DFT results

* Tl₂Se₅ (space group No. 12): PBEsol (remark: without LO-TO splitting) highest phonon wavenumber at q = 0 (without LO–TO splitting) 236 cm⁻¹
* Pd2CuSn4 (space group R-3m): PET-OMAD-S (machine-learned potential) (remark: without LO-TO splitting) highest phonon wavenumber at q = 0 (without LO–TO splitting) 223 cm⁻¹
* CuPtSb (space group No. 216): PET-OMAD-S (machine-learned potential) (remark: without LO-TO splitting) highest phonon wavenumber at q = 0 (without LO–TO splitting) 176 cm⁻¹
* Hf3C2O (space group C2/m): MACE-MPA-0 (machine-learned potential) (remark: without LO-TO splitting) highest phonon wavenumber at q = 0 (without LO–TO splitting) 564 cm⁻¹
* CaPd₂SiP (space group No. 107): r2SCAN (remark: without LO-TO splitting) highest phonon wavenumber at q = 0 (without LO–TO splitting) 436 cm⁻¹
* CuAlF₆ (space group No. 148): PBEsol (remark: without LO-TO splitting) highest phonon wavenumber at q = 0 (without LO–TO splitting) 588 cm⁻¹
* Rb2PdSSe (space group Imm2): PET-OMAD-S (machine-learned potential) (remark: without LO-TO splitting) highest phonon wavenumber at q = 0 (without LO–TO splitting) 306 cm⁻¹
* InAl₈ (space group No. 139): PBEsol (remark: without LO-TO splitting) highest phonon wavenumber at q = 0 (without LO–TO splitting) 283 cm⁻¹
* FrGaSSe (space group No. 2): PBEsol (remark: without LO-TO splitting) highest phonon wavenumber at q = 0 (without LO–TO splitting) 360 cm⁻¹
* Zr₂NiSi₂ (space group No. 12): PET-OMat-S (machine-learned potential) (remark: without LO-TO splitting) highest phonon wavenumber at q = 0 (without LO–TO splitting) 415 cm⁻¹
* YGaI₄ (space group No. 12): rVV10 (remark: without LO-TO splitting) highest phonon wavenumber at q = 0 (without LO–TO splitting) 170 cm⁻¹
* Nb₅Mn₄Ru (space group No. 123): PBEsol (remark: without LO-TO splitting) highest phonon wavenumber at q = 0 (without LO–TO splitting) 279 cm⁻¹
* Sc₄BBi₂ (space group No. 139): SevenNet-l3i5 (machine-learned potential) (remark: without LO-TO splitting) highest phonon wavenumber at q = 0 (without LO–TO splitting) 592 cm⁻¹
* ZrPtSSe3 (space group Pm): PET-OMAD-S+D3(BJ) (machine-learned potential) (remark: without LO-TO splitting) highest phonon wavenumber at q = 0 (without LO–TO splitting) 400 cm⁻¹
* WNi₂Cu (space group No. 123): SevenNet-l3i5 (machine-learned potential) (remark: without LO-TO splitting) highest phonon wavenumber at q = 0 (without LO–TO splitting) 268 cm⁻¹
* PdAgF₄ (space group No. 14): SevenNet-l3i5 (machine-learned potential) (remark: without LO-TO splitting) highest phonon wavenumber at q = 0 (without LO–TO splitting) 439 cm⁻¹
* RhCo₂Pt (space group No. 119): SevenNet-0 (machine-learned potential) (remark: without LO-TO splitting) highest phonon wavenumber at q = 0 (without LO–TO splitting) 205 cm⁻¹
* SrZrPdTe₃ (space group No. 11): PET-OMAD-S+D3(BJ) (machine-learned potential) (remark: without LO-TO splitting) highest phonon wavenumber at q = 0 (without LO–TO splitting) 234 cm⁻¹
* Hg₃STe₂ (space group No. 119): PET-OMat-S (machine-learned potential) (remark: without LO-TO splitting) highest phonon wavenumber at q = 0 (without LO–TO splitting) 193 cm⁻¹
* Li2HOCl (space group P4mm): SevenNet-l3i5+D3(BJ) (machine-learned potential) (remark: without LO-TO splitting) highest phonon wavenumber at q = 0 (without LO–TO splitting) 3715 cm⁻¹
* Ta₂NbCN₂ (space group No. 156): PET-OMat-S (machine-learned potential) (remark: without LO-TO splitting) highest phonon wavenumber at q = 0 (without LO–TO splitting) 664 cm⁻¹
* Sc₂Pd₂Ge (space group No. 15): PBEsol (remark: without LO-TO splitting) highest phonon wavenumber at q = 0 (without LO–TO splitting) 242 cm⁻¹
* Mg₄Bi₂N (space group No. 139): PET-OMat-S (machine-learned potential) (remark: without LO-TO splitting) highest phonon wavenumber at q = 0 (without LO–TO splitting) 483 cm⁻¹
* PtAu3In2 (space group C2/m): PBEsol (remark: without LO-TO splitting) highest phonon wavenumber at q = 0 (without LO–TO splitting) 181 cm⁻¹
* Zr6VGa2 (space group P-62m): MACE-MPA-0 (machine-learned potential) (remark: without LO-TO splitting) highest phonon wavenumber at q = 0 (without LO–TO splitting) 192 cm⁻¹
* Sc₄Ru₃Si (space group No. 123): PBEsol (remark: without LO-TO splitting) highest phonon wavenumber at q = 0 (without LO–TO splitting) 333 cm⁻¹
* PdAu₈ (space group No. 139): PBEsol (remark: without LO-TO splitting) highest phonon wavenumber at q = 0 (without LO–TO splitting) 154 cm⁻¹
* CrZn4 (space group I4/m): MACE-MPA-0 (machine-learned potential) (remark: without LO-TO splitting) highest phonon wavenumber at q = 0 (without LO–TO splitting) 174 cm⁻¹
* Pt2PdNi6 (space group P42/mnm): EAM (force field) (remark: without LO-TO splitting) highest phonon wavenumber at q = 0 (without LO–TO splitting) 276 cm⁻¹
* Ag₄CuIn (space group No. 38): PET-MAD-S 1.6 (machine-learned potential) (remark: without LO-TO splitting) highest phonon wavenumber at q = 0 (without LO–TO splitting) 172 cm⁻¹
* SrAu₃Si₂ (space group No. 12): PBEsol (remark: without LO-TO splitting) highest phonon wavenumber at q = 0 (without LO–TO splitting) 396 cm⁻¹
* RbCl₃ (space group No. 2): PBEsol (remark: without LO-TO splitting) highest phonon wavenumber at q = 0 (without LO–TO splitting) 314 cm⁻¹